First-principles data

Compound & Case & Theory & Remark & Quadrupole coupling C_Q of ¹¹⁵In [MHz] \\
\hline
reduced-density amorphous InGaZnO$_4$ (ρ = 5.53 g cm⁻³) & In atom (bonded to 6 O; 3.83 Å from the defect) at interstitial H (charge -1; as H on metal; nearest metals Zn at 1.6 Å, Ga at 2.0 Å, Zn at 3.0 Å, Zn at 3.1 Å and In at 3.2 Å) & LAK on r²SCAN geometries & such values missed their lab check, which had only other elements; a learned potential made the glass; usually not the lowest form at this charge & -210 \\